Task: estimate the DFT-r2SCAN result for CoFe (space group Cmm2).
Answer: net moment 2.28 μB per atom
Measurements on CoFe (Pm-3m) find a saturation moment per atom of 2.5 μB (0 K).

Q: What does DFT-r2SCAN give for YTiO3 (space group Pm-3m, cubic) (on the lattice of YAlO3)?
A: The net moment is 0.00 μB per atom.
In experiments on unstrained YTiO3 (phase not stated), the saturation moment per atom is 0.168 μB (single crystal, 4.2 K).

Q: What does DFT-PBE give for CrGeTe2 (space group Pnnm, orthorhombic) (+1.6% biaxial strain in the (001) plane, other dimensions held)?
A: The net moment is 1.00 μB per atom.

Task: estimate the PBE+U result for MnZnSi2O6 (space group C2/c).
Answer: net moment 0.00 μB per atom

Q: What does DFT-PBE give for Co4Al3Si (space group R3, rhombohedral) (-0.8% biaxial strain in the (0001) plane)?
A: The net moment is 0.19 μB per atom.

Q: What does DFT-r2SCAN give for Mn2PtZn (space group P4/mmm, tetragonal)?
A: The net moment is 0.00 μB per atom.

Q: What does DFT-PBE give for TiCoNiAl (space group P4mm, tetragonal)?
A: The net moment is 0.22 μB per atom.

Q: What does DFT-PBEsol give for hexagonal Gd2O3 (space group P-3m1) (-1% biaxial strain in the (0001) plane)?
A: The net moment is 2.80 μB per atom.

Q: What does DFT-PBEsol give for CrTaO4 (space group I4_1md, tetragonal) (spins alternating (001) planes)?
A: The net moment is 0.00 μB per atom.

Task: estimate the PBE+U result for LiCo2F7 (space group C2/c, monoclinic).
Answer: net moment 0.00 μB per atom

Task: estimate the DFT-PBEsol result for AgCuCr2O4 (space group C2/m, monoclinic).
Answer: net moment 0.75 μB per atom

Q: What does DFT-PBE give for Cd2Mn2SeTe3 (space group P3m1) (+0.5% uniaxial strain along [1-100])?
A: The net moment is 1.22 μB per atom.